chalcopyrite ZnSnN2 (space group I-42d)
functional: hybrid DFT (HSE06)
theoretical band gap Eg: 1.20 eV

CuGaTeSe (space group #9), temperature: 600, bands: hse06, carriers: holes, doping: 19
functional: strained cells' levels (r2SCAN, without spin-orbit coupling)
hole deformation potential Ξh: 2.2 eV

(110) CdSbAs surface (space group #24)
functional: DFT (r2SCAN)
remark: may be polar
γ_surf: 0.66 J/m^2

(02-21) CsSnH3 surface (space group #160)
functional: r2SCAN+rVV10
γ_surf: 0.15 J/m^2

ZnNiMnF6 (space group P42nm), temperature: 300
functional: Boltzmann equation in r2SCAN+U
mean fractional linewidth ⟨Γ/ω⟩ at T = 300 K from the r2SCAN+U phonon Boltzmann equation: 2.64 %
coherence fraction κC/κL at 300 K (r2SCAN+U, BTE): 10.17 %

SrLaSn2SiP3S12 (space group #1)
functional: DFT (r2SCAN)
modulus of rigidity: 17 GPa
Young's modulus: 42 GPa

MoBO3 (space group #167), temperature: 300, mass of: Mo, mass: 45.0
functional: Boltzmann equation in r2SCAN, with Mo's mass set to 45
remark: without scattering by spins
κl,avg (300 K, BTE, r2SCAN, mass of one element modified): 38.85 W/mK
r2SCAN Boltzmann-transport lattice thermal conductivity κl along the best-conducting direction at 300 K after mass substitution on one element: 39.51 W/mK
r2SCAN BTE phonon thermal conductivity κph in the direction of poorest heat conduction at 300 K, with one element assigned a different mass: 37.52 W/mK
κL,max/κL,min at 300 K (r²SCAN, BTE, mass of one element modified): 1.05
κ_lat (avg., isotopically pure, 300 K, r2SCAN-BTE, mass of one element modified): 40.20 W/mK
κL along a at 300 K (BTE, r2SCAN, one element's mass modified): 39.51 W/mK

TiW7 (space group #229)
functional: DFT (r2SCAN)
net spin moment: 0.00 μB/atom

W6O15N (space group Cm)
functional: DFT (r2SCAN)
net spin moment: 0.00 μB/atom

ErBO3 (space group R-3c), (10-14) surface
functional: DFT (r2SCAN)
remark: 4f levels left out
ionization potential: 6.37 eV

GdBO3 (space group #15), temperature: 300
functional: Boltzmann equation in r2SCAN
average frequency-normalised phonon linewidth at 300 K (Boltzmann transport, r2SCAN): 1.76 %
fractional contribution of intermode tunnelling to κph at T = 300 K from the phonon Boltzmann equation in r2SCAN: 5.18 %

Li2Ir (space group #191)
functional: DFT (r2SCAN)
net spin moment: 0.00 μB/atom